Computed values

compound, space group, system, functional, density of states within about 0.4 eV of the Fermi level [states/eV per atom], energy relative to the unstrained cell [meV/atom], "mean in-plane stress, positive in tension [GPa]"
LaYRu6Si4, Pmmm, -1% biaxial strain in the (010) plane, DFT (PBEsol), 0.724, 3.387, -3.381